When sodium thioantimonate (I-43m, #217) is calculated with a calculation of effective masses (r2SCAN on HSE06's structure, without spin-orbit coupling), the hole effective mass in the lightest direction is 1.613 mₑ, the maximum eigenvalue of the hole effective-mass tensor is 1.613 mₑ and the energy separation to the next band at the valence band maximum is 0.00 eV.